According to DFT (r2SCAN), the (100) surface of orthorhombic In₂W₃O₁₂ (outermost layer O, subsurface O and WO) has a surface energy σ of 0.41 J/m^2.
According to DFT (r2SCAN), the (101̄2) surface of AgMgAlF₆ [P3̄1c] (outermost layer 3 F, subsurface F) has a surface energy σ of 0.52 J/m^2.
According to DFT (r2SCAN), the (021) surface of Ca2LaRh [Cmcm] (ending in Ca over Ca and Rh) has a surface energy σ of 0.59 J/m^2.
According to r2SCAN+U, the (001) surface of SrMo₂O₂(P₂O₇)₂ [P2₁/c] (outermost layer O, subsurface O, P and O) has a surface energy σ of 0.82 J/m^2.
According to DFT (r2SCAN), the (101) surface of Nd₅Ga₃ [I4/mcm] (outermost layer a half-occupied layer of Nd, subsurface Nd and Ga) has a surface energy σ of 1.00 J/m^2.
According to DFT (r2SCAN), the (101̄0) surface of Ti₆SiAs₂ [P6̄2m] (outermost layer Ti, subsurface As) has a surface energy σ of 1.92 J/m^2.
According to DFT (r2SCAN), the (100) surface of Pt₃V₂S₈ [Pbam] (outermost layer S, subsurface Pt, S, S, V and S) has a surface energy σ of 0.31 J/m^2.
At the r2SCAN+rVV10 level, the (102) surface of B₂S₃ [P2₁/c] (outermost layer B₂S₃, subsurface B₂S₃) shows a surface energy σ of 0.13 J/m^2.
According to DFT (r2SCAN), the (131) surface of BaSrGa3 [Cmcm] (ending in Ga over Ga and Ba) has a surface energy σ of 0.66 J/m^2.
According to r2SCAN+rVV10, the (102) surface of ordered ZnTe₀.₅Se₀.₅ [I4̄2d] (outermost layer Zn, subsurface Zn₂Te₂Se₂) has a surface energy σ of 0.49 J/m^2.
According to r2SCAN+rVV10, the (001) surface of Ba3NiAu [C2/m] (ending in Au over Ba) has a surface energy σ of 0.51 J/m^2.
At the DFT (r2SCAN) level, the (101) surface of Ti₂V₃C₄ [C2/m] (outermost layer V, subsurface Ti₂VC₄) shows a surface energy σ of 2.13 J/m^2.
According to DFT (r2SCAN), the (101̄4) surface of NaNbS₂ [P6₃/mmc] (outermost layer S, subsurface S and Na₂Nb₂) has a surface energy σ of 1.13 J/m^2.
At the DFT (r2SCAN) level, the (201) surface of Sc₄BS₃ [Cmmm] (outermost layer Sc, subsurface Sc₂BS₃) shows a surface energy σ of 0.83 J/m^2.
According to DFT (r2SCAN), the (201) surface of Nb₃Si₂ [P4/mbm] (outermost layer Si, subsurface Nb) has a surface energy σ of 2.18 J/m^2.
At the DFT (r2SCAN) level, the (001) surface of BaSb₂B₄O₁₂ [C2/c] (outermost layer a half-occupied layer of Sb, subsurface O) shows a surface energy σ of 1.33 J/m^2.
According to DFT (r2SCAN), the (110) surface of Sm3Tl5 [Cmcm] (ending in Tl over Tl and 2 Sm) has a surface energy σ of 0.84 J/m^2.
According to DFT (r2SCAN), the (101) surface of rutile ZnF2 [P42/mnm] (ending in F over Zn) has a surface energy σ of 0.69 J/m^2.
At the r2SCAN+rVV10 level, the (210) surface of rock-salt CaTe [Fm-3m] (ending in CaTe over CaTe) shows a surface energy σ of 0.67 J/m^2.
At the r2SCAN+rVV10 level, the (010) surface of Sr5SeS4 [C2/m] (ending in Sr5SeS4 over Sr5SeS4) shows a surface energy σ of 1.02 J/m^2.
According to DFT (r2SCAN), the (001) surface of Ag2CuP4O12 [C2/c] (ending in Ag (out of AgPO2) over O, O, P, O, PO2 (out of AgPO2), CuO2 and AgPO2) has a surface energy σ of 0.33 J/m^2.
According to DFT (r2SCAN), the (0001) surface of Zr5Al3 [P63/mcm] (ending in half a plane of Zr over Zr3Al3) has a surface energy σ of 1.71 J/m^2.
At the DFT (r2SCAN) level, the (0001) surface of V₁₀Si₆C [P3̄1m] (outermost layer a half-occupied layer of V, subsurface V₃Si₃) shows a surface energy σ of 2.35 J/m^2.
According to r2SCAN+rVV10, the (001) surface of Sn₂H₃CPO₃Cl₂ [P1̄] (outermost layer Sn, subsurface Cl) has a surface energy σ of 0.21 J/m^2.
At the r2SCAN+rVV10 level, the (201) surface of As₂Se₃ [C2/m] (outermost layer Se, subsurface Se and As) shows a surface energy σ of 0.22 J/m^2.
According to DFT (r2SCAN), the (01-12) surface of La2Rh3Ir [R-3m] (ending in half a plane of Rh over La) has a surface energy σ of 1.68 J/m^2.
At the DFT (r2SCAN) level, the (110) surface of RhSn₂ [I4/mcm] (outermost layer a half-occupied layer of Sn, subsurface Sn) shows a surface energy σ of 0.82 J/m^2.
At the DFT (r2SCAN) level, the (001) surface of PbFCl-type NdSeF (outermost layer Se, subsurface Nd) shows a surface energy σ of 0.44 J/m^2.
According to DFT (r2SCAN), the (311) surface of C15 ZrIr₂ (outermost layer a half-occupied layer of Ir, subsurface Zr) has a surface energy σ of 2.21 J/m^2.
At the r2SCAN+rVV10 level, the (100) surface of Sn₃O₄ [P2₁/c] (outermost layer Sn, subsurface O, O, Sn and O) shows a surface energy σ of 0.21 J/m^2.
According to DFT (r2SCAN), the (110) surface of tetragonal Mo₅Si₃ (outermost layer a half-occupied layer of Si, subsurface 2 Mo) has a surface energy σ of 2.47 J/m^2.
At the DFT (r2SCAN) level, the (101̄) surface of sarabauite CaSb₁₀O₁₀S₆ (outermost layer Sb, subsurface S) shows a surface energy σ of 0.35 J/m^2.